* wurtzite GaN (P63mc), As on N's site next to a vacancy of Ga, charge -2, spin 1/2, about Cs symmetry, nucleus: Ga with 3 N at 1.94 to 1.97 Å and 1 As at 2.37 Å, 2.37 Å from the atom with the most spin: PBEsol on HSE06 geometries (remark: the isotropic part lacks core polarization) isotropic hyperfine parameter a(⁶⁹Ga) 93.4 MHz, ⁶⁹Ga anisotropic hyperfine parameter b (A∥ = a + 2b) 9.55 MHz